Simulation summary

Compound & Space group & Method & Result \\
\hline
FePt6Sn & P4/mmm & r2SCAN & abs(m_spin) on Fe (SOC) 3.65 μ_B \\
Co6MoW & P-6m2, No. 187 & r2SCAN & abs(m_spin) on Co (SOC) 1.18 μ_B \\
Tl3Pu2ZrTe6 & C2/m & r2SCAN+rVV10 & abs(m_spin) on Pu (SOC) 4.92 μ_B; abs(m_spin) on Zr (SOC) 0.33 μ_B; spin contribution to the total magnetic moment with SOC 10.70 μB per formula unit \\
Sr3HfRuO7 & I4mm & r2SCAN & abs(m_spin) on Ru (SOC) 1.16 μ_B; spin contribution to the total magnetic moment with SOC 2.05 μB per formula unit \\
Am3GaNiS7 & P6_3, No. 173 & r2SCAN & abs(m_spin) on Ni (SOC) 1.29 μ_B; abs(m_spin) on Am (SOC) 5.69 μ_B; spin contribution to the total magnetic moment with SOC 17.53 μB per formula unit \\
Pt6FeMg & P4/mmm, No. 123 & r2SCAN & abs(m_spin) on Fe (SOC) 3.54 μ_B; spin contribution to the total magnetic moment with SOC 4.56 μB per formula unit \\
WVO4 & Pbcn, No. 60 & r2SCAN+U & abs(m_spin) on V (SOC) 1.54 μ_B; abs(m_spin) on W (SOC) 0.50 μ_B; spin contribution to the total magnetic moment with SOC 2.97 μB per formula unit \\
K4YU3S8 & R-3m & r2SCAN+rVV10 & abs(m_spin) on U (SOC) 2.37 μ_B; spin contribution to the total magnetic moment with SOC 8.66 μB per formula unit \\
WLi2F6 & P4_2/mnm, No. 136 & r2SCAN+U & abs(m_spin) on W (SOC) 0.90 μ_B; spin contribution to the total magnetic moment with SOC 1.94 μB per formula unit \\
Ga2PtTi & Cmcm, No. 63 & r2SCAN & abs(m_spin) on Ti (SOC) 0.46 μ_B; spin contribution to the total magnetic moment with SOC 0.52 μB per formula unit \\
CoCeSb2 & P4/nmm, No. 129 & r2SCAN & abs(m_spin) on Ce (SOC) 0.81 μ_B; abs(m_spin) on Co (SOC) 1.43 μ_B; spin contribution to the total magnetic moment with SOC 0.58 μB per formula unit \\
PuMn2Na3S6 & C2/m, No. 12 & r2SCAN & abs(m_spin) on Mn (SOC) 4.08 μ_B; abs(m_spin) on Pu (SOC) 3.93 μ_B; spin contribution to the total magnetic moment with SOC 12.84 μB per formula unit \\